V$_4$C$_2$AsP (P-6m2, No. 187); r2SCAN (remark: metallic, and in good metals electrons carry most of the heat); bulk over shear modulus: 1.56; longitudinal sound speed: 8.30 km/s; transverse sound speed: 4.88 km/s; mean sound speed: 5.41 km/s; Debye temperature: 716 K; minimum lattice thermal conductivity: 2.0 W/(m K)
C$_{28}$H$_{32}$N$_6$ (P-1, No. 2); r²SCAN+rVV10; bulk over shear modulus: 2.31; longitudinal sound speed: 3.73 km/s; transverse sound speed: 1.96 km/s; mean sound speed: 2.19 km/s; Debye temperature: 313 K; minimum lattice thermal conductivity: 0.98 W/(m K)
CoSb$_2$F$_{12}$ (P-1, No. 2); r²SCAN+U+rVV10; bulk over shear modulus: 1.50; longitudinal sound speed: 3.43 km/s; transverse sound speed: 2.04 km/s; mean sound speed: 2.26 km/s; Debye temperature: 287 K; minimum lattice thermal conductivity: 0.76 W/(m K)
Y$_2$In$_5$Ge (Pmmm, No. 47); r2SCAN (remark: metallic, and in good metals electrons carry most of the heat); bulk over shear modulus: 2.73; longitudinal sound speed: 3.60 km/s; transverse sound speed: 1.79 km/s; mean sound speed: 2.01 km/s; Debye temperature: 208 K; minimum lattice thermal conductivity: 0.48 W/(m K)
CrNb$_3$Se$_6$ (P6$_3$22, No. 182); r2SCAN (remark: metallic, and in good metals electrons carry most of the heat); bulk over shear modulus: 1.26; longitudinal sound speed: 4.74 km/s; transverse sound speed: 2.94 km/s; mean sound speed: 3.24 km/s; Debye temperature: 354 K; minimum lattice thermal conductivity: 0.79 W/(m K)
selenate jarosite KFe$_3$(SeO$_4$)$_2$(OH)$_6$; r²SCAN+U; bulk over shear modulus: 1.41; longitudinal sound speed: 5.45 km/s; transverse sound speed: 3.29 km/s; mean sound speed: 3.64 km/s; Debye temperature: 491 K; minimum lattice thermal conductivity: 1.4 W/(m K)
MnPtCl$_6$ (C2, No. 5); r²SCAN+U+rVV10; bulk over shear modulus: 1.93; longitudinal sound speed: 2.84 km/s; transverse sound speed: 1.57 km/s; mean sound speed: 1.75 km/s; Debye temperature: 181 K; minimum lattice thermal conductivity: 0.40 W/(m K)
SrAgAu$_2$In (I-4m2, No. 119); r2SCAN (remark: metallic, and in good metals electrons carry most of the heat); bulk over shear modulus: 3.97; longitudinal sound speed: 3.08 km/s; transverse sound speed: 1.34 km/s; mean sound speed: 1.51 km/s; Debye temperature: 156 K; minimum lattice thermal conductivity: 0.39 W/(m K)
BiMoO$_4$F (P2$_1$/c, No. 14); r2SCAN; bulk over shear modulus: 2.27; longitudinal sound speed: 4.06 km/s; transverse sound speed: 2.14 km/s; mean sound speed: 2.39 km/s; Debye temperature: 287 K; minimum lattice thermal conductivity: 0.76 W/(m K)
Ti$_4$CrSb$_2$ (I4/mcm, No. 140); r2SCAN (remark: metallic, and in good metals electrons carry most of the heat); bulk over shear modulus: 1.40; longitudinal sound speed: 5.00 km/s; transverse sound speed: 3.03 km/s; mean sound speed: 3.35 km/s; Debye temperature: 372 K; minimum lattice thermal conductivity: 0.86 W/(m K)
Cs$_2$Ba(O$_2$)$_2$ (I-42d, No. 122); r2SCAN; bulk over shear modulus: 2.25; longitudinal sound speed: 3.14 km/s; transverse sound speed: 1.66 km/s; mean sound speed: 1.85 km/s; Debye temperature: 194 K; minimum lattice thermal conductivity: 0.45 W/(m K)
La2Rh5Cu5 (Pmmm); r2SCAN (remark: metallic, and in good metals electrons carry most of the heat); bulk over shear modulus: 2.53; longitudinal sound speed: 4.95 km/s; transverse sound speed: 2.52 km/s; mean sound speed: 2.82 km/s; Debye temperature: 332 K; minimum lattice thermal conductivity: 0.87 W/(m K)
Pt$_5$ZnBi (P4/mmm, No. 123); r2SCAN (remark: metallic, and in good metals electrons carry most of the heat); bulk over shear modulus: 3.06; longitudinal sound speed: 3.88 km/s; transverse sound speed: 1.85 km/s; mean sound speed: 2.08 km/s; Debye temperature: 239 K; minimum lattice thermal conductivity: 0.63 W/(m K)
Ca6ZnGa (I4/mmm); r2SCAN (remark: metallic, and in good metals electrons carry most of the heat); bulk over shear modulus: 1.39; longitudinal sound speed: 4.55 km/s; transverse sound speed: 2.76 km/s; mean sound speed: 3.05 km/s; Debye temperature: 282 K; minimum lattice thermal conductivity: 0.54 W/(m K)
C$_{26}$H$_{24}$N$_2$O$_4$ (P-1, No. 2); r²SCAN+rVV10; bulk over shear modulus: 1.98; longitudinal sound speed: 3.96 km/s; transverse sound speed: 2.18 km/s; mean sound speed: 2.43 km/s; Debye temperature: 348 K; minimum lattice thermal conductivity: 1.1 W/(m K)
Ca3Au4Al7 (C2/m); r2SCAN (remark: metallic, and in good metals electrons carry most of the heat); bulk over shear modulus: 2.01; longitudinal sound speed: 4.61 km/s; transverse sound speed: 2.52 km/s; mean sound speed: 2.81 km/s; Debye temperature: 311 K; minimum lattice thermal conductivity: 0.74 W/(m K)
Ba$_2$Cu$_2$GaF$_{12}$ (P-1, No. 2); r2SCAN; bulk over shear modulus: 2.23; longitudinal sound speed: 4.51 km/s; transverse sound speed: 2.39 km/s; mean sound speed: 2.67 km/s; Debye temperature: 337 K; minimum lattice thermal conductivity: 0.93 W/(m K)
Mg$_4$PtCu$_2$ (R-3m, No. 166); r2SCAN (remark: metallic, and in good metals electrons carry most of the heat); bulk over shear modulus: 2.05; longitudinal sound speed: 4.47 km/s; transverse sound speed: 2.43 km/s; mean sound speed: 2.71 km/s; Debye temperature: 313 K; minimum lattice thermal conductivity: 0.78 W/(m K)
GdCo$_9$Si$_2$ (I4$_1$/amd, No. 141); r2SCAN (remark: metallic, and in good metals electrons carry most of the heat); bulk over shear modulus: 2.53; longitudinal sound speed: 5.38 km/s; transverse sound speed: 2.74 km/s; mean sound speed: 3.07 km/s; Debye temperature: 396 K; minimum lattice thermal conductivity: 1.1 W/(m K)
K$_3$Au$_3$Bi$_2$ (R-3m, No. 166); r²SCAN+rVV10; bulk over shear modulus: 2.05; longitudinal sound speed: 2.27 km/s; transverse sound speed: 1.24 km/s; mean sound speed: 1.38 km/s; Debye temperature: 132 K; minimum lattice thermal conductivity: 0.27 W/(m K)
Mg$_6$SiO$_8$ (Fm-3m, No. 225); r2SCAN; bulk over shear modulus: 1.31; longitudinal sound speed: 9.56 km/s; transverse sound speed: 5.87 km/s; mean sound speed: 6.48 km/s; Debye temperature: 910 K; minimum lattice thermal conductivity: 2.6 W/(m K)
Ca$_2$Ni$_4$SnAs$_3$ (P-4m2, No. 115); r2SCAN (remark: metallic, and in good metals electrons carry most of the heat); bulk over shear modulus: 2.65; longitudinal sound speed: 4.93 km/s; transverse sound speed: 2.47 km/s; mean sound speed: 2.77 km/s; Debye temperature: 321 K; minimum lattice thermal conductivity: 0.83 W/(m K)
HoPdZn (P-62m, No. 189); r2SCAN (remark: metallic, and in good metals electrons carry most of the heat); bulk over shear modulus: 3.73; longitudinal sound speed: 3.73 km/s; transverse sound speed: 1.66 km/s; mean sound speed: 1.87 km/s; Debye temperature: 208 K; minimum lattice thermal conductivity: 0.55 W/(m K)
RuSbP (Pmn2$_1$, No. 31); r2SCAN; bulk over shear modulus: 1.42; longitudinal sound speed: 6.18 km/s; transverse sound speed: 3.73 km/s; mean sound speed: 4.12 km/s; Debye temperature: 469 K; minimum lattice thermal conductivity: 1.1 W/(m K)